Computed values

Within MACE-MPA-0 (machine-learned potential), rhombohedral potassium sodium bismuth bromide (KNa2BiBr6) (space group R3, #146) (-0.8% biaxial strain in the (0001) plane) is found to have a cell volume per atom of 35 Å³ per atom.
orthorhombic SiTeS (space group I212121, #24) was studied in PBEsol, where its bulk modulus equals 22 GPa.
Within PBEsol, tetragonal SrPdZn3 intermetallic (space group I4mm, #107) is found to have a ΔHf of -0.4 eV/atom.
Within PBEsol, rhombohedral CdInPS (space group R3m, #160) (+2.4% uniaxial strain along [0001]) is found to have an energy relative to the unstrained structure of 3.621 meV/atom and a stress along the uniaxial loading direction (positive for tension) of 2.175 GPa.
Within PBEsol, trigonal Ti4Ga2CN (space group P-3m1, #164) is found to have a minimum optical phonon frequency ω_min at the Γ point (imaginary modes negative) of 95.67 1/cm, a basal-plane resistivity due to electron-phonon scattering at 300 K of 24.57 micro-ohm cm, a phonon-induced electrical resistivity in the c direction at 300 K of 45.82 micro-ohm cm, an electron-phonon interaction constant lambda of 0.509 and an electron mean free path at 300 K of 8.752 nm.
hexagonal phosphorus(III) chloride (space group P63, #173) was studied in HSE06+D3 (remark: without LO-TO splitting), where its highest-frequency Γ mode without LO–TO splitting equals 516 1/cm.
Within WC, tetragonal ZrPt6Al intermetallic (space group P4/mmm, #123) (remark: doubtful: it includes the strain energy of another functional's geometry) is found to have a ΔHf of -0.9 eV/atom.
tetragonal TaPt intermetallic (space group P4/mmm, #123) was studied in LDA, where its minimum optical phonon frequency ω_min at the Γ point (imaginary modes negative) equals 121.4 1/cm.
monoclinic HfZrSi4C6 (space group Cm, #8) was studied in PBEsol, where its polycrystalline P-wave velocity equals 7.214 km s⁻¹, its S-wave velocity of the polycrystalline material equals 3.470 km s⁻¹ and its Debye temperature from elastic constants equals 507.5 K.
triclinic H2AlBr5 (space group P1, #1) was studied in HSEsol, where its computed bandgap equals 5.5 eV.
tetragonal Co8B3C (space group P422, #89) was studied in MS0, where its computed bandgap equals 0.0 eV.
Within HSE06, rhombohedral Hf2PdAl3 intermetallic (space group R-3m, #166) (remark: doubtful: it includes the strain energy of another functional's geometry) is found to have a ΔHf of -0.7 eV/atom.
Within EAM (force field), Co3Pt6Ni2Pd (space group P-1) is found to have a cell volume per atom of 13 Å³ per atom.
monoclinic TeSe3O8 (space group C2, #5) was studied in PBEsol, where its cell volume per atom equals 14 Å³ per atom.
Within PBEsol, orthorhombic CaLaCu intermetallic (space group Cmcm, #63) is found to have a ΔHf of -0.1 eV/atom.
Within AM05, InAuSn (space group I4/mmm) is found to have an electronic density of states near the Fermi level (within about 0.2 eV) of 0.438 states/eV per atom.
monoclinic HgBiOTe (space group C2, #5) was studied in r2SCAN, where its computed direct gap Eg,dir equals 1.335 eV.
Within HSE06, tetragonal lutetium scandium tantalum oxide (LuScTa2O8) (space group I-4m2, #119) is found to have a minimum optical phonon frequency ω_min at the Γ point (imaginary modes negative) of -38.23 1/cm.
Within HSEsol, tetragonal YScCu2O2Se2 (space group P4mm, #99) is found to have a computed bandgap of 2.2 eV.
Within AM05, Mg4IrCu (space group I422) (at 5 GPa) is found to have a cell volume per atom of 17 Å³ per atom.
tetragonal KSbTe2 (space group P4mm, #99) was studied in PBEsol (remark: without LO-TO splitting), where its highest-frequency Γ mode without LO–TO splitting equals 205 1/cm.
Within RPA@r2SCAN, orthorhombic Si2Se3S (space group Fmm2, #42) (remark: doubtful: it includes the strain energy of another functional's geometry) is found to have a ΔHf of 0.2 eV/atom.
trigonal magnesium cadmium mercury selenide (MgCd3Hg2Se6) (space group P3m1, #156) was studied in AM05, where its cell volume per atom equals 28 Å³ per atom.
trigonal Cd2Zn4S3Se3 (space group P3m1, #156) was studied in PET-OMAD-S (machine-learned potential) (remark: without LO-TO splitting), where its highest-frequency Γ mode without LO–TO splitting equals 320 1/cm.